DFT results

## Si(111), with one H on each top Si atom, after 5.2 exchanges per nm² of H for Cl, one impact of a neutral 50 eV Ar atom, incident along the normal, on a line that passes 1.16 Å from Cl 2.0 Å above the top and 1.16 Å from Si 0.1 Å below the top, slab at 0 K
PBEsol on r2SCAN geometries results
remark: not checked against measurements; a longer run might end differently; the slab is thin for this impact; one trajectory, not a mean
lasting energy change (of the relaxed slab and whatever left it, at rest, over the untouched slab and the free projectile): 10.42 eV

## EtCp adsorbed on Rh(100)
rev-vdW-DF2 results
net Bader charge on the adsorbate: -0.16 e
work function change on adsorption (one adsorbate per 1.16 nm²): -0.87 eV
highest harmonic wavenumber of the adsorbate: 3088 cm-1

## α-cristobalite SiO2(101) surface with 4.9 single silanol groups per nm², Ni atom (in CHNiO2; bonded to 2 O and C, and to 2 O of the surface) of the adsorbed product of the step O-Ni(C5H5)* + HCOOH → O-Ni(O2CH)* + CpH (earlier: NiCp2 binds at O-H and loses Cp as CpH), surface coverage 0.61 nm⁻²
r2SCAN+rVV10 results
remark: the product may have lower forms
shortest bond length Ni-O: 2.02 Å
longest bond length Ni-O: 2.03 Å
bond length Ni-C: 2.34 Å
shortest bond length Ni-O (to the surface): 1.80 Å
longest bond length Ni-O (to the surface): 2.07 Å
height above the adsorbate-free surface's top heavy atom: 0.6 Å

## β-gallium(III) oxide, point defect Na_Ga, 4i lattice site, nearest-neighbour shell of 6 O atoms, mean separation 1.99 Å
HSE06 hybrid DFT results
displacement of the Na atom from the lattice site (charge +1): 0.07 Å
distance from the Na atom to its nearest neighbour, O (charge 0): 2.10 Å
displacement of the Na atom from the lattice site (charge 0): 0.06 Å

## TaN (tantalum mononitride) (P-62m), tungsten diffusion via vacancies, occupying the Ta lattice site, associated with a missing Ta atom
optB86b-vdW on r2SCAN geometries results
remark: the same calculation in r2SCAN missed its lab check; may not be converged with the cell's size; a lower path may be missing
activation energy of diffusion at a fixed vacancy concentration: 3.94 eV

## Si2N2O, recoiling Si atom, sinoite structure, axes c < b < a, bonded to 3 N and 1 O, 200-atom cell at 0 K, kicked about 3° off [010], 31° from pointing at a bonded neighbour, on a line that passes 0.9 Å from the N atom 1.5 Å ahead, one trajectory after a recoil of 51.4 eV
r2SCAN molecular dynamics results
distance of the struck atom from its site (at 415.72 fs): 5.51 Å
distance of the struck atom from its site (at 622.09 fs): 5.38 Å

## C diffusion along the (10-11)[1-210] symmetric tilt grain boundary in hcp Ru
DFT (PBEsol) results
remark: the same calculation in r2SCAN missed its lab check
energy of the substitutional C above the most stable state of C there: 1.53 eV
energy of the interstitial C above the most stable state of C there: 0.00 eV

## diamond(111) fully terminated by H, one H per top-layer C atom, ordered monolayer of the alkene C6H12 (C-H* + R-CH=CH2 → C-CH2CH2R*, R = butyl), 1-molecule cell, 3.65 molecules/nm²
optB88-vdW on rev-vdW-DF2 geometries results
remark: this kind of calculation missed its lab check; such changes were mostly too negative
change in work function on coating (the step in the vacuum level, with no band bending): -0.28 eV

## (110)-oriented germanium in which every top surface atom carries one H atom, etch step (*Ge)(*GeH)2Ge• + SF4(g) → (*Ge)(*GeH)2GeF + SF3(g) (the dangling bond taking F from SF4), supercell cross-section 1.36 nm²
HSE06-D3(BJ)//r2SCAN+rVV10 with a ωB97M-V cluster correction results
remark: r2SCAN+rVV10 missed its lab check on barriers; semilocal DFT tends to lower or remove radicals' barriers
activation barrier (from the adsorbed state): 0.51 eV
transition-state energy (relative to the separated reactants): 0.36 eV
overall barrier (largest rise from any state to a later one, desorption included): 0.51 eV

## a-InZnO (In:Zn = 1:5), hydroxyl's O at interstitial H (charge +1)
r2SCAN with half a core hole results
remark: such values missed their lab check; a learned potential made the glass; some sites include a lasting rearrangement of the glass
centroid of the O K-edge absorption (over 528 to 548 eV, with 1 eV broadening, calibrated to ZnO's measured peak, mean over 27 sites): 540.14 eV
centroid of the O K-edge absorption (over 528 to 548 eV, with 1 eV broadening, calibrated to ZnO's measured peak, lowest of 27 sites): 539.37 eV
centroid of the O K-edge absorption (over 528 to 548 eV, with 1 eV broadening, calibrated to ZnO's measured peak, highest of 27 sites): 540.61 eV
scatter (1σ) of the centroid of the O K-edge absorption (over 27 sites): 0.25 eV
centroid of the O K-edge absorption (over 528 to 548 eV, with 1 eV broadening, calibrated to ZnO's measured peak, mean over the 6 sites where it's bonded to 1 In and 2 Zn): 540.08 eV
centroid of the O K-edge absorption (over 528 to 548 eV, with 1 eV broadening, calibrated to ZnO's measured peak, mean over the 19 sites where it's bonded to 3 Zn): 540.17 eV

## zinc-blende InP (F-43m), interstitial As, neutral, 1 unpaired electron, 1e20 defects/cm³
r2SCAN + T-matrix and Boltzmann transport results
remark: this method missed its lab check; leaves out scattering by the defect's spin or reorientation; its structure depends on the supercell's size
reduction of the lattice thermal conductivity at 300 K: 75 %
added thermal resistivity at 300 K: 46 m K/kW

## additional S atom in a-Ti42Si8N50, mean over configurations, highest saddle point along the easiest infinite (percolating) pathway
r2SCAN meta-GGA results
remark: a learned potential made the glass
distance from S to the nearest host atom: 2.19 Å
coordination number of S: 5

## monolayer MoS2, with one top S in 16 missing, reaction AlMe3 → AlMe2* + Me* (dissociative adsorption), periodic surface cell, 1.40 nm²
r2SCAN+rVV10 results
zero-point correction to the adsorption energy before reaction: 0.00 eV

## monoclinic hafnia, H_i-Sc_Hf, charge -1, spin 1/2, about C1 symmetry, nucleus: Sc with 7 O at 2.10 to 2.23 Å and 1 H at 2.38 Å, part of the defect, 4.14 Å from the atom with the most spin
PBEsol on HSE06 geometries results
remark: transition-metal guests' couplings missed their lab check; this charge is never the stable one
isotropic ⁴⁵Sc hyperfine coupling a: -1.37 MHz
axial ⁴⁵Sc hyperfine coupling b (A∥ = a + 2b): -1.17 MHz

## amorphous In-Ga oxide (In:Ga = 2:1), Ga atom (bonded to 5 O; 3.38 Å from the defect) at an O vacancy holding one H (charge +1; as H on metal; the missing O was bonded to 2 In and 2 Ga; nearest metals Ga at 1.8 Å, Ga at 2.6 Å, In at 2.7 Å, Ga at 3.5 Å and Ga at 3.5 Å)
LAK on r2SCAN geometries results
remark: such values missed their lab check; a learned potential made the glass; includes a lasting rearrangement of the glass
quadrupole coupling C_Q of ⁷¹Ga: -15.4 MHz

## RuSi (ruthenium monosilicide) (Pm-3m), point defect Al_Ru, Δμi ≤ 0 and vacancy E_f ≥ 0 as the only bounds on the rich limits, no limits from other compounds
RPBE on r2SCAN geometries results
remark: not checked against measurements; may not be converged with the cell's size
solution energy (Ru-rich, Al from bulk Al): 2.12 eV
solution energy (Si-rich, Al from bulk Al): 1.65 eV

## a-InZnO (In:Zn = 5:1), In atom (with a share of the trapped electrons; neighbours O at 2.11, 2.14, 2.19 and 2.27 Å; nearest metal In at 2.87 Å; 4.05 Å from the defect) at interstitial H (charge -1; as a hydroxyl; nearest metals Zn at 2.5 Å, Zn at 2.6 Å, In at 2.7 Å, In at 2.7 Å and In at 2.8 Å)
HSE06 ΔSCF on r2SCAN geometries results
remark: not checked against measurements; a learned potential made the glass; it may ionize in a larger cell; metals trap two of the electrons, and in HSE06 such forms are almost never as stable as charge +1; without the cell's charged background, about 0.2 eV higher per unit of positive charge
core-level In 3d binding-energy shift (relative to its element's mean in the defect-free film): -0.57 eV

## a-InGaO (In:Ga = 1:5), Ga atom (bonded to 4 O; 3.64 Å from the defect) at an O vacancy holding one H (charge +1; as H on metal; the missing O was bonded to 1 In and 2 Ga; nearest metals Ga at 1.6 Å, Ga at 2.0 Å, In at 2.5 Å, Ga at 3.3 Å and Ga at 3.6 Å)
LAK on r2SCAN geometries results
remark: such values missed their lab check; a learned potential made the glass; the sign means little, as η is near 1
quadrupole coupling C_Q of ⁷¹Ga: -11.0 MHz

## gas-phase dissociative electron attachment e⁻ + SbH2(NEt2) → SbH2⁻ + NEt2
B2GP-PLYP-D3(BJ)//ωB97X-D3(BJ) results
remark: not checked against measurements
thermochemical threshold energy at 0 K: 0.77 eV

## dissociation of adsorbed Al(CH3)2Cl into adsorbed Al(CH3)2 and Cl on CO-precovered Al/Ni-terminated NiAl(110) (8.5 CO/nm²), cell cross-section 0.94 nm^2
harmonic transition-state theory on rev-vdW-DF2 results
remark: this method missed its lab check on clean surfaces' barriers; the saddle has no imaginary mode on a rigid slab; any barrier to entering the layer is left out; may be too fast, as any rise to the separated fragments isn't counted
log10 of the reaction probability per collision from the gas (300 °C, if the layer doesn't block it): -4.2

## amorphous Al2O3 with 7.2 OH/nm², band of the Hf-Cl stretch of Cl bonded to Hf (one mode per cell) at the reacting site after the step O-H* + HfCl4 → O-HfCl3* + HCl, supercell cross-section 1.1 nm²
r2SCAN+rVV10 results
remark: such values missed their lab check in r2SCAN+rVV10; one small patch, and a learned potential made the glass; other bonds also changed, which the equation doesn't show; the product may have lower forms; less sure, as it couples to atoms that were held
harmonic wavenumber: 357 cm-1
harmonic wavenumber with D in place of H: 358 cm-1

## TiN(111), with a full layer of NH in the places of the next N, Ga atom (in C2H6Ga; bonded to 2 C, and to 2 N of the surface) of the adsorbed product of the step N-H* + GaMe3 → N-GaMe2* + CH4, coverage 1.08 per nm²
r2SCAN on r2SCAN+rVV10 geometries results
remark: an idealized termination; the product may have lower forms; the hole is probably overscreened in this small cell
Bader charge of Ga (with the core hole, counting its charge): 1.66 e
adsorbate's gain of Bader electrons with the core hole (which overstates the charge transfer): 0.55

## o-Hf0.5Zr0.5O2(100) on a-SiO2, O atom (bonded to 2 Hf at 2.08 to 2.17 Å and 1 Zr at 2.12 Å; 2.7 Å from the defect's centre; 1.9 Å into the orthorhombic Hf0.5Zr0.5O2 from the interface) at an O vacancy with added 2 F (charge 0; at the interface) in a stack
HSE06 ΔSCF results
remark: atoms' shifts narrowly missed their lab check; one small model of the interface; the alloy is an ordered stand-in
core-level O 1s binding-energy shift (relative to the same atom without the defect): 0.02 eV

## amorphous-phase ZrSiO4, reaction Si-O + H2 → Si-H + H-O of one molecule with one Si-O bond, one representative site: d(Si–O) = 1.67 Å, attacked Si neighbors 4 O, leaving O neighbors 1 Si + 2 Zr, ∠Si–O–X = 126°, 129° from this bond
r2SCAN+rVV10 results
remark: barely checked against measurements; a learned potential made the glass; probably about 0.2 eV too low, to judge by coupled cluster on molecules; the search is unsure in glasses with a metal
transition-state energy (relative to the free gas and the empty glass): 2.44 eV